First-principles data

CuAl$_{2}$ (space group I4/mcm, tetragonal), Mn_Cu + O_i defect complex, θ phase structure, 96-site supercell, 3.12 Å apart, sharing 2 host neighbours, O beside 4 Al
functional: r²SCAN
minimum O-Al distance: 1.91 Å

bare ($\bar{1}$11) surface of monoclinic ZrO$_{2}$, Al atom (bonded to O and 2 C, and to O of the surface) of intact adsorbed AlMe2(OiPr), coverage 0.75 per nm²
functional: r2SCAN+rVV10
interatomic distance between bonded Al and O atoms: 1.83 Å
min. Al-C bond distance: 1.97 Å
distance from Al to its farthest bonded C neighbor: 1.98 Å
r(Al_ads–O_surf): 1.81 Å
height h above the top non-H atom of the adsorbate-free slab: 1.3 Å

bare (101) surface of anatase TiO$_{2}$, reaction Zr(NMe2)4 → Zr(NMe2)3* + NMe2* (dissociative adsorption), 1.16 nm² cell
functional: r2SCAN+rVV10
remark: crowded by its periodic images; the saddle covers only a later part of the step
ZPE(TS) − ZPE(adsorbed reactants): -0.01 eV
vibrational zero-point contribution to the saddle-point energy relative to the reactants at infinite separation: 0.03 eV

a-InGaZnO (In:Ga:Zn = 1:1:2), O atom (bonded to 1 In, 1 Ga and 2 Zn; 3.47 Å from the defect) at an O vacancy (charge +2; the missing O was bonded to 1 Ga and 2 Zn; nearest metals Zn at 2.4 Å, Zn at 2.5 Å, Ga at 3.0 Å, Zn at 3.1 Å and Ga at 3.3 Å)
functional: r²SCAN
remark: not checked against measurements; a learned potential made the glass; without the cell's charged background, about 0.2 eV higher per unit of positive charge; with the core hole its sign may differ
initial-state oxygen 1s core-electron binding energy minus its mean value in the film without defects: -0.10 eV
initial-state ΔBE(O 1s) vs. the same atom without the defect: 0.00 eV

elementary step CH$_{2}$C* + * → CH$_{2}$* + C* on Rh(100)
functional: r2SCAN+rVV10//rev-vdW-DF2
remark: the same calculation in rev-vdW-DF2 missed its lab check; further bonds break past the saddle
transition-state energy relative to the adsorbed reactant: 1.11 eV

amorphous Al$_{2}$O$_{3}$/amorphous InGaZnO$_{4}$ heterostructure, added N atom (bonded to 1 N at 1.56 Å, 2 Al at 1.90 to 2.02 Å and 1 Zn at 2.15 Å; 1.1 Å into the amorphous Al2O3 from the interface) at an O vacancy with 2 N in place of 2 O beside it (charge +2; 0.6 Å into the amorphous Al2O3 from the interface) in a stack
functional: HSE
remark: one small model of the interface; includes a wider rearrangement of the stack; an unsure alignment; atoms move off their sites
q$_{IAO}$(N) in the ground state: -0.83 e

S in place of one Co atom 2.1 Å below the Al/Co-terminated CoAl(110) surface, S relaxes off the site
functional: BEEF-vdW on rescaled rev-vdW-DF2 geometries
remark: the same calculation in rev-vdW-DF2 missed its lab check on pure metals; metastable, as a structure with a displaced host atom lies lower
E$_{sub}$ (S vs. H$_{2}$S(g) − H$_{2}$(g), Co vs. FM solid Co): 1.79 eV
segregation energy ΔE$_{seg}$ referenced to a like site 4.1 Å beneath the surface (negative values favour this site): -1.17 eV

GaSb, H–Be complex ($\mathrm{H_{i}}$–$\mathrm{Be_{Ga}}$), charge 0, C3v symmetry, local vibrational mode: the highest of 4, mainly a stretch of Sb-H
functional: r²SCAN
remark: rough, as the stretch pulls hard on its neighbours
Δω$_{harm}$ (H→D at the defect): -529.9 cm⁻¹
ratio of harmonic wavenumbers before and after replacing the H atom in the defect with deuterium: 1.409